## amorphous InGaZnO4, O atom (bonded to 3 In and 1 Ga; 3.57 Å from the defect) at an O vacancy holding one H (charge +1; as H on metal; the missing O was bonded to 1 In, 1 Ga and 1 Zn; nearest metals Ga at 2.0 Å, In at 2.3 Å, Zn at 2.5 Å, Ga at 2.8 Å and Ga at 3.2 Å)
r²SCAN results
remark: not checked against measurements; a learned potential made the glass; without the cell's charged background, about 0.2 eV higher per unit of positive charge; with the core hole its sign may differ
initial-state O 1s binding-energy shift (relative to its element's mean in the defect-free film): 0.38 eV
initial-state O 1s binding-energy shift (relative to the same atom without the defect): 0.13 eV